Tl4RuO4 [#12]
functional: rMS-RPBEl
net magnetic moment: 0.22 μB/atom

V2Bi5O12 [C2/m], spins ferromagnetic
functional: hybrid DFT (HSE06)
net magnetic moment: 0.05 μB/atom

Nb2Co [#164], -3% (0001) biaxial strain
functional: WC
net magnetic moment: 0.31 μB/atom

Mn2Cu9Sb [#123], at p = 4.5 GPa
functional: OFR2
net magnetic moment: 0.70 μB/atom

CrCu3 [#139], in the CrAl3 lattice
functional: DFT (PBEsol)
net magnetic moment: 0.00 μB/atom

SrAg2IrF8 [#10], in the BaAg2IrF8 lattice
functional: DFT (PBEsol)
net magnetic moment: 0.08 μB/atom

Pb2NiWO6 [C2/m]
functional: DFT (r2SCAN)
net magnetic moment: 0.20 μB/atom

NiCo2Sn2 [#51]
functional: DFT (PBEsol)
net magnetic moment: 0.13 μB/atom

Ni2Co7 [Immm], +2% biaxial strain in the (100) plane
functional: DFT (PBEsol)
net magnetic moment: 1.42 μB/atom

Dy6Al2O [Fm-3m]
functional: hybrid DFT (HSE06)
net magnetic moment: 3.74 μB/atom

FeCo3Ni4 [Immm], on the lattice of FePt3Ni4
functional: MS-B86bl
net magnetic moment: 1.40 μB/atom

CoPdNi3 [#44]
functional: DFT (r2SCAN)
net magnetic moment: 0.88 μB/atom

MnFe3Al2 [#164]
functional: DFT (r2SCAN)
net magnetic moment: 1.64 μB/atom

C6H18Cr2N12 [R-3]
functional: r2SCAN0
net magnetic moment: 0.16 μB/atom

Cr2PdTe6 [#162], at p = 4 GPa
functional: OFR2
net magnetic moment: 0.56 μB/atom

HoBi2O4I [#123]
functional: mBEEF
net magnetic moment: 0.50 μB/atom